{"compound": "rhombohedral Cd₂Mg₃S₃Se₂", "space_group": "R3m", "method": "DFT-PBEsol", "hole effective mass (harmonic mean over directions) [m₀]": 0.388, "G_VRH [GPa]": 16.42, "Young's modulus E in the Hill approximation [GPa]": 44.72, "stiffness matrix element C11 [GPa]": 78.59, "stiffness matrix element C12 [GPa]": 46.39}
{"compound": "triclinic ZnAlCl₄", "space_group": "P1̄", "method": "rVV10", "remark": "doubtful", "hole effective mass (harmonic mean over directions) [m₀]": 3.287}
{"compound": "monoclinic PbZn₃Se₂Te₂", "space_group": "Cm", "method": "DFT (r2SCAN)", "hole effective mass (harmonic mean over directions) [m₀]": 0.666, "maximum zone-centre vibrational frequency of the computational cell [cm-1]": 208.0}
{"compound": "monoclinic Lu₄InGaN₆", "space_group": "P2/m", "method": "DFT-PBEsol", "remark": "doubtful", "hole effective mass (harmonic mean over directions) [m₀]": 0.548}
{"compound": "tetragonal Rb₂Ca₂PAs", "space_group": "P4mm", "method": "DFT-PBEsol", "hole effective mass (harmonic mean over directions) [m₀]": 1.034, "G_VRH [GPa]": 11.99, "Young's modulus E in the Hill approximation [GPa]": 30.80, "stiffness matrix element C11 [GPa]": 49.55, "stiffness matrix element C12 [GPa]": 5.34}
{"compound": "tetragonal CsSn₂F₅", "space_group": "I4/mmm", "method": "DFT (r2SCAN)", "hole effective mass (harmonic mean over directions) [m₀]": 0.993}
{"compound": "monoclinic Sr₂CdB₂O₆", "space_group": "C2/m", "method": "SCAN", "remark": "doubtful", "hole effective mass (harmonic mean over directions) [m₀]": 1.641}
{"compound": "RbInI2", "space_group": "C2/c", "method": "TASK", "hole effective mass (harmonic mean over directions) [m₀]": 0.607}
{"compound": "monoclinic SbScSe₂Te", "space_group": "Cm", "method": "r2SCAN+D3(BJ)", "hole effective mass (harmonic mean over directions) [m₀]": 0.411}
{"compound": "tetragonal NaIn₃P₂Te₂", "space_group": "P4̄m2", "method": "v2-sregTM", "hole effective mass (harmonic mean over directions) [m₀]": 0.913}
{"compound": "rhombohedral Sb₂S₂Se", "space_group": "R3̄m", "method": "TASK", "remark": "doubtful", "hole effective mass (harmonic mean over directions) [m₀]": 1.971}
{"compound": "Li6TePo2", "space_group": "Immm", "method": "optB86b-vdW", "hole effective mass (harmonic mean over directions) [m₀]": 0.402}
{"compound": "tetragonal PbGe₄SeTe₄", "space_group": "I4/mmm", "method": "hybrid DFT (HSE06)", "remark": "doubtful", "hole effective mass (harmonic mean over directions) [m₀]": 0.057}
{"compound": "cubic ZnTiIrGa", "space_group": "F4̄3m", "method": "DFT-PBEsol", "hole effective mass (harmonic mean over directions) [m₀]": 0.494}
{"compound": "rhombohedral InAlO₃", "space_group": "R32", "method": "vdW-DF", "remark": "doubtful", "hole effective mass (harmonic mean over directions) [m₀]": 1.883}
{"compound": "tetragonal CuScTe₂", "space_group": "I4̄2d", "method": "DFT (r2SCAN)", "remark": "doubtful", "hole effective mass (harmonic mean over directions) [m₀]": 1.951}